- SiSn (space group Fmmm), (001) surface, 16.4 Å film, hydrogen-capped: HSE06 ionisation energy 4.24 eV
- SrSn2Te3 (space group No. 26), (110) surface plane, film 8.0 angstroms in thickness: HSE06 ionisation energy 4.69 eV
- Si3C (space group No. 187), (11-20) surface plane, film 6.8 angstroms in thickness: r2SCAN ionisation energy 5.02 eV
- RaF2 (space group Fm-3m), (110) surface, 6.7 Å film: r²SCAN+D4+SOC ionisation energy 6.24 eV
- LiTiSi2O6 clinopyroxene (space group No. 15), (001) surface plane, film 7.4 angstroms in thickness: HSE12 ionisation energy 5.68 eV
- Ag2ClBr (space group No. 42), (100) surface plane, film 11.2 angstroms in thickness: mTASK ionisation energy 6.04 eV
- RbBiF6 (rubidium hexafluorobismuthate) (space group No. 148), (11-20) surface plane, film 3.9 angstroms in thickness: r2SCAN ionisation energy 10.07 eV
- RhTeCl (space group No. 12), atomically thin sheet, 3 layers thick: r²SCAN+rVV10 ionisation energy 5.50 eV
- Pb3SnS2Se2 (space group P4/mmm), (110) surface, 8.9 Å film: LDA ionisation energy 4.45 eV
- RaAg2SnS4 (space group No. 23), (010) surface plane, film 14.5 angstroms in thickness: SCAN+rVV10 ionisation energy 5.64 eV
- Cu2HfSSe2 (space group No. 12), (001) surface plane, film 19.9 angstroms in thickness: BEEF-vdW ionisation energy 4.78 eV
- Cs2NaCrF6 (space group No. 225), (110) surface plane, film 6.1 angstroms in thickness: r²SCAN+rVV10 ionisation energy 5.02 eV
- Y2BiSbO8 (space group No. 65), (010) surface plane, film 3.6 angstroms in thickness: PBEsol ionisation energy 6.09 eV
- CsO3Br (space group No. 160), (11-20) surface plane, film 6.4 angstroms in thickness: HSE06 ionisation energy 7.31 eV
- YHSe2, sheet: r2SCAN ionisation energy 6.26 eV
- CsGeBiBr6 (space group No. 149), (11-20) surface plane, film 10.9 angstroms in thickness: HSE12s ionisation energy 6.91 eV
- Hf2Zr3S7Se3, Sn substituting for Hf (next to 2 S and 4 Se) in a sheet, 1 in 4: HSE06 ionisation energy 6.67 eV
- MgZnSi2O6 (space group No. 15), (001) surface plane, film 7.4 angstroms in thickness: PBEsol ionisation energy 6.31 eV
- PdSnSe4, neutral Se vacancy defect (next to 2 Pd and 1 Sn) in a sheet, 36-site supercell: rev-vdW-DF2 ionisation energy 5.49 eV
- CoPS (cobalt phosphosulfide) (space group No. 14), (010) surface plane, film 10.7 angstroms in thickness: LDA ionisation energy 5.02 eV
- MgO (magnesium oxide) (space group No. 186), (11-20) surface plane, film 8.1 angstroms in thickness: LDA ionisation energy 5.82 eV [experiment: MgO (Fm-3m): ionisation energy = 6.7 eV (MIES)]
- Cs2PbSbH (space group No. 11), (010) surface plane, film 11.6 angstroms in thickness: HISS ionisation energy 2.80 eV
- Cs2MnBr6, (111) slab, film thickness ~12 Å, plane indexed on the ordered lattice: HSE06 ionisation energy 6.71 eV
- MgCdZn2Se4 (space group No. 8), (010) surface plane, film 4.1 angstroms in thickness: HSE06 ionisation energy 6.54 eV
- tetragonal yttrium fluorosulfide, (100) surface plane, film 14.9 angstroms in thickness: r²SCAN+D3(BJ)+SOC ionisation energy 5.80 eV
- BiSb3Se4Te2 (space group No. 8), atomically thin sheet, 1L: HSE06+D3 (remark: doubtful) ionisation energy 5.89 eV
- YAlN2 (space group No. 33), (010) surface plane, film 10.5 angstroms in thickness: mBEEF ionisation energy 4.17 eV
- CsZnInP2 (space group C2/m), (010) surface, 6.2 Å film: BEEF-vdW ionisation energy 3.85 eV
- Ca2MnO4, (010) film, about 14 Å thick (on the ordered crystal's own axes), with Pb for the outermost Ca: LDA ionisation energy 4.94 eV
- Li2SrSe2 (space group No. 164), (11-20) surface plane, film 10.7 angstroms in thickness: HSE06 ionisation energy 5.37 eV
- CdSnAsSb (space group No. 9), (010) surface plane, film 9.0 angstroms in thickness: PBEsol ionisation energy 4.80 eV
- Mg2SSe (space group No. 59), (100) surface plane, film 9.4 angstroms in thickness: PBEsol ionisation energy 4.90 eV